Simulation summary

At the r2SCAN+rVV10 level, the ligand transfer F* + In(CH3)3 → CH3* + InF(CH3)2, which hands CH3 to a top Zr atom (originally bonded to 6 F) on β-ZrF4 (-111) surface (1.80 nm² cell) (remark: a ligand has nearly transferred in the adsorbed state; the saddle may be that of another motion) shows a zero-point correction to the activation barrier (from the adsorbed state) of -0.01 eV.

At the TASK on r2SCAN+rVV10 geometries level, a ferroelectric o-phase (Pca21) Hf0.5Zr0.5O2 (111) layer between two grounded Ru (0001) contacts (6 cation planes thick, ordered alloy, hcp Ru strained to fit the film, abrupt single-domain model, polarization counted from cubic fluorite, with Nb in place of the metal of the electrode's first plane at its top interface) (remark: not checked against measurements; such voltages were far off in lab checks, mostly with the wrong sign) shows a built-in voltage (top electron barrier minus bottom, at zero displacement field) of -0.81 V.